Simulation summary

Task: estimate the DFT (r2SCAN) result for the point defect Se_{Br} in Au2BrI (No. 38) (1-in-8 replacement).
Answer: density of states N(E) averaged over approximately EF ± 0.4 eV 0.206 states/eV per atom

Task: estimate the LAK result for BaAl4 (I4/mmm) (under +1.5% of biaxial strain in the (001) plane).
Answer: density of states N(E) averaged over approximately EF ± 0.4 eV 0.236 states/eV per atom

Q: What does DFT-PBE give for the point defect H_{i}^{0} in orthorhombic copper diselenide (24-atom supercell)?
A: The density of states N(E) averaged over approximately EF ± 0.4 eV is 0.416 states/eV per atom.

Task: estimate the DFT-PBEsol result for TiTaAlC (No. 164).
Answer: density of states N(E) averaged over approximately EF ± 0.4 eV 0.324 states/eV per atom